First-principles data

| compound | symmetry | system | functional | remark | result |
|---|---|---|---|---|---|
| delafossite CuAlO2 | R-3m | Fe substituting for Cu, 25% Fe | hybrid DFT (HSE06) | - | total magnetic moment per cell 3 μ_B |
| hexagonal MoMgN₂ | P6₃/mmc | Lu-on-Mo substitution (Lu_Mo), 1 in 8 | DFT (LDA) | doubtful | total magnetic moment per cell 0.435 μ_B; maximum atom-resolved spin moment 0.090 μ_B |
| wurtz-stannite Cu₂MgSiSe₄ | - | Cl-on-Se substitution (Cl_Se) (site 1 of 3), 1 in 16 | vdW-DF-cx | - | total magnetic moment per cell 1 μ_B; maximum atom-resolved spin moment 0.398 μ_B |
| cubic La₂CaO₄ | Fd3̄m | P-on-O substitution (P_O), 1 in 16 | r2SCAN+rVV10 | - | total magnetic moment per cell 1 μ_B; maximum atom-resolved spin moment 0.603 μ_B |
| tetragonal Y₂GeMoO₈ | I4̄ | In-on-Ge substitution (In_Ge), 1 in 4 | DFT (LDA) | - | total magnetic moment per cell 1 μ_B; maximum atom-resolved spin moment 0.099 μ_B |
| zircon-type hafnium(IV) silicate | - | Fe-on-Si substitution (Fe_Si), 1 in 8 | DD-RSH-CAM | - | total magnetic moment per cell 4 μ_B; maximum atom-resolved spin moment 3.881 μ_B |
| rhombohedral NiCaF₆ | R3̄ | O-on-F substitution (O_F), 1 in 24 | r2SCAN+rVV10 | - | total magnetic moment per cell 1 μ_B; maximum atom-resolved spin moment 0.844 μ_B |
| ScOF | Pnma | P substituting for O, 1 in 16 | r2SCAN+rVV10 | - | total magnetic moment per cell 1 μ_B; maximum atom-resolved spin moment 0.485 μ_B |